DFT results

AlCdIr4Si2Sr4 (space group I4mm, #107) by PET-OMat-S (machine-learned potential) -> shear modulus (Hill average) 32.18 GPa, Young's modulus (Hill average) 77.07 GPa, elastic constant C11 138.0 GPa, elastic constant C12 26.96 GPa, elastic constant C13 16.27 GPa, elastic constant C33 44.58 GPa
NaPt2Te3 (space group R-3m) by PBEsol -> shear modulus (Hill average) 8.49 GPa, Young's modulus (Hill average) 23.22 GPa, elastic constant C11 76.59 GPa, elastic constant C12 25.70 GPa, elastic constant C13 17.67 GPa, elastic constant C33 26.31 GPa